Simulation summary

1. YLaC₄ [Cmmm]: GGA-PBEsol DOS near E_F (about ±0.4 eV) 0.304 states/eV per atom, max. Γ phonon freq. (computed cell) 1673 cm⁻¹, ΔH_mix relative to YC₂ (I4/mmm) and LaC₂ (I4/mmm) 46.51 meV per atom
2. ScAgSe2 [P-421m]: GGA-PBEsol (remark: without LO-TO splitting) maximum zone-center phonon frequency (no LO-TO splitting) 222 cm⁻¹
3. Mg₂NaKGe₄O₁₀F₂ [C2/m]: r2SCAN+rVV10 average volume per atom 13.1 A^3/atom
4. MnSrGe [P4/nmm]: PBEsol+SOC net magnetic moment μ 0.73 Bohr magnetons per atom
5. HP3-silicon disulfide, +0.5% uniaxial strain along [100]: PET-OMat-S (machine-learned potential) strain-induced change in total energy 0.052 meV per atom, uniaxial tensile stress (negative in compression) 0.148 GPa
6. La2YO3 [C2/m]: HSE12 average volume per atom 15.8 A^3/atom
7. Al₂PSb [R3m], on the lattice of Ga2PSb: HISS+SOC computed energy band gap 0.92 eV
8. Mn7S3Te4 [Imm2]: MACE-MPA-0 (machine-learned potential) (remark: not the ground state) G_VRH 13.94 GPa, Hill-averaged Young's modulus 36.86 GPa, Poisson's ratio (Voigt–Reuss–Hill average) 0.322, longitudinal acoustic velocity (polycrystalline average) 3.574 km s⁻¹, polycrystalline transverse sound velocity 1.830 km s⁻¹, elastic Debye temperature θ_D 200.4 K
9. B2 iron monosilicide, +2% biaxial strain in the (110) plane: TM strain-induced change in total energy 10.97 meV per atom, average in-plane stress (σ_xx + σ_yy)/2 (tensile > 0) 8.371 GPa
10. Ag₃CuGe₂S₄Te₂ [P1]: DFT-LDA (remark: doubtful: it includes the strain energy of another functional's geometry) ΔH_mix relative to Ag₂GeS₂Te (Imm2) and Cu₂GeS₂Te (Imm2) 0.130 meV per atom
11. Ca2Rh3Pd [R-3m]: GGA-PBEsol DOS near E_F (about ±0.2 eV) 0.878 states/eV per atom, G_VRH 58.11 GPa, Hill-averaged Young's modulus 152.3 GPa, elastic tensor component C11 217.2 GPa, elastic tensor component C12 113.9 GPa, elastic tensor component C13 79.82 GPa
12. RbPtO6Cl [P312]: r²SCAN formation enthalpy -0.24 eV per atom